DFT results

Calculations on MgSc2O (space group R-3m) with hybrid DFT (HSE06) yield a θ_D^el of 498.0 K.
Calculations on PdCu4 (space group Immm) with DFT (PBEsol) yield a θ_D^el of 340.3 K.
Calculations on TcPt3O6 (space group Cmmm) with hybrid DFT (HSE06) yield a θ_D^el of 447.4 K.
Calculations on B2Al2AsSb3 (space group Fmm2) with PET-OMat-S (machine-learned potential) yield a θ_D^el of 341.0 K.
Calculations on YNiIn (space group C2/m) with PET-OMat-S (machine-learned potential) yield a θ_D^el of 250.8 K.
With MACE-MPA-0 (machine-learned potential), we obtain for Ga2Ge2O7 (space group C2/c) a θ_D^el of 454.1 K.
With DFT (PBEsol), we obtain for Ni2ZnSi2 (space group C2/m) a θ_D^el of 414.0 K.
Calculations on Hf2NbIn (space group Cmcm) with DFT (r2SCAN) yield a θ_D^el of 255.4 K.
Calculations on TiNb2Mo9 (space group Immm) with DFT (PBEsol) yield a θ_D^el of 444.3 K.
With hybrid DFT (HSE06), we obtain for Ti4ReCo (space group Cmmm) a θ_D^el of 443.0 K.
With PET-OMat-S (machine-learned potential), we obtain for Ge2Si2C (space group Imm2) a θ_D^el of 493.9 K.
Calculations on ZrCo5 (space group Cmmm) with MACE-MPA-0 (machine-learned potential) yield a θ_D^el of 442.2 K.
Calculations on CsRbLiSb (space group P2_1/m) with AM05 yield a θ_D^el of 130.3 K.
Calculations on Ni2CuSb (space group P4/mmm) with DFT (PBEsol) yield a θ_D^el of 348.0 K.
With DFT (r2SCAN), we obtain for FeIr2Ga (space group Fm-3m) (at 6 GPa) (remark: doubtful) a θ_D^el of 332.9 K.
With DFT (r2SCAN), we obtain for NiAs-type PtSn (space group P63/mmc) a θ_D^el of 238.7 K.
Calculations on HfZr2C2 (space group Immm) with hybrid DFT (HSE06) yield a θ_D^el of 509.3 K.
Calculations on Sr2CaIrS6 (space group P2_1/c) with DFT (PBEsol) yield a θ_D^el of 273.8 K.
With hybrid DFT (HSE06), we obtain for Al2B2P3As (space group P3m1) a θ_D^el of 617.0 K.
Calculations on In2Ti2O7 (space group C2/m) with DFT (PBEsol) yield a θ_D^el of 417.2 K.
With DFT (PBEsol), we obtain for Mg3PbH2 (space group Cmcm) a θ_D^el of 276.0 K.
Calculations on CsRb3Gd4S8 (space group R-3m) with HSE12 yield a θ_D^el of 260.3 K.
Calculations on Rh4NiPtAl6 (space group C2/m) with hybrid DFT (HSE06) yield a θ_D^el of 469.2 K.
With PET-OMat-S (machine-learned potential), we obtain for Na2FeSnS4 (space group Fmm2) a θ_D^el of 197.3 K.